DFT results

- HfCp(NMe2)3 adsorbed on Ir(111), with a quarter layer of O in fcc hollows (2×2), coverage 0.98 per nm², intact: r²SCAN+rVV10 shortest Hf_ads–O_surf bond distance 2.25 Å, shortest H_ads–Ir_surf bond distance 1.73 Å, largest Δd(C-H) on adsorption 0.178 Å, largest Δd(Hf-N) on adsorption 0.145 Å, largest Δd(C-N) on adsorption -0.098 Å
- Hf(OiPr)4 adsorbed on TiN(111), with a full layer of O in the places of the next N, and H on one O in three, non-dissociative adsorption, θ = 0.62 nm⁻²: vdW-DF2 (remark: an idealized termination) shortest Hf_ads–O_surf bond distance 2.32 Å
- Hf(NMe2)4 adsorbed on W(110), with half a layer of O in threefold hollows (2×1), non-dissociative adsorption, θ = 0.88 nm⁻²: vdW-DF2 (remark: partly dissociated, with a bond stretched by over 18%; at best metastable, as a reacted form is lower in r2SCAN+rVV10) shortest Hf_ads–O_surf bond distance 2.28 Å
- Hf(NEt2)4 adsorbed on amorphous SiO2 with 4.1 F per nm², non-dissociative adsorption, θ = 0.69 nm⁻²: r²SCAN+rVV10 (remark: one small patch, and a learned potential made the glass; the surface is metastable, as it has a lower form) shortest Hf_ads–O_surf bond distance 2.31 Å, shortest N_ads–Si_surf bond distance 1.90 Å, largest Δd(Hf-N) on adsorption 0.273 Å, largest Δd(C-N) on adsorption 0.060 Å, largest Δd(C-H) on adsorption -0.015 Å
- HfF4 adsorbed on OH-terminated amorphous Al2O3 (7.2 OH nm⁻²), non-dissociative adsorption, θ = 0.90 nm⁻²: r²SCAN+rVV10 (remark: one small patch, and a learned potential made the glass; the surface is metastable, as it has a lower form; a bond of the surface opens) shortest Hf_ads–O_surf bond distance 2.29 Å, shortest F_ads–Al_surf bond distance 1.80 Å, largest Δd(Hf-F) on adsorption 0.315 Å
- HfI4 on the fully Si–OH terminated 4H-SiC(0001) surface, non-dissociative adsorption, θ = 1.02 nm⁻²: r²SCAN+rVV10 (remark: an idealized termination) shortest Hf_ads–O_surf bond distance 2.29 Å, smallest H-acceptor separation among surface-donated O-H···I hydrogen bonds 2.34 Å, largest Δd(Hf-I) on adsorption 0.276 Å